crystal; case; theory; remark; quadrupole coupling C_Q of ⁶⁷Zn [MHz]; field-gradient asymmetry η
amorphous InZnO_x (In/Zn = 1/3); "Zn atom (bonded to 3 O; 3.85 Å from the defect) at interstitial H (charge -1; as H on metal; nearest metals Zn at 1.6 Å, In at 1.9 Å, Zn at 2.4 Å, Zn at 3.1 Å and Zn at 3.4 Å)"; DFT-r2SCAN; "such values missed their lab check; a learned potential made the glass; usually not the lowest form at this charge"; 44.4; 0.65